hafnium zirconium tantalum selenide HfZrTaSe6 (R3, no. 146), ultrathin sheet, 1-layer by LDA (remark: doubtful: it includes the strain energy of another functional's geometry) → ΔH_f -1.07 eV/atom
MgLaZnIn2 (I-4m2) by PBEsol → ΔH_f -0.35 eV/atom
intermetallic Ag3Cu2 (R-3m, no. 166) by PBEsol → ΔH_f 0.09 eV/atom
niobium tungsten molybdenum carbide NbWMo2C2 (P2_1, no. 4) by SevenNet-l3i5 (machine-learned potential) → ΔH_f -0.25 eV/atom
scheelite-type TcKO4 by SevenNet-l3i5 (machine-learned potential) → ΔH_f -1.70 eV/atom; vs measured: formation enthalpy -1035.1 kJ/mol (298 K)
intermetallic Fe3CoNi6 (P2_1/m, no. 11) by PBEsol → ΔH_f -0.05 eV/atom
intermetallic RuNiCu (Imm2, no. 44) by PBEsol → ΔH_f 0.24 eV/atom
intermetallic TiPt8 (I4/mmm, no. 139) by HSE06 → ΔH_f -0.54 eV/atom
B2Si2Ge2AsP (P-4, no. 81) by WC (remark: doubtful: it includes the strain energy of another functional's geometry) → ΔH_f -0.03 eV/atom
intermetallic CoNiCu2 (R3m, no. 160) by PBEsol → ΔH_f 0.05 eV/atom
lithium oxide LiO2 (Pbca, no. 61) by vdW-DF-cx (remark: doubtful: it includes the strain energy of another functional's geometry) → ΔH_f -1.03 eV/atom
intermetallic Co3Pd5Ni2 (P3m1, no. 156) by SOGGA (remark: doubtful: it includes the strain energy of another functional's geometry) → ΔH_f 0.09 eV/atom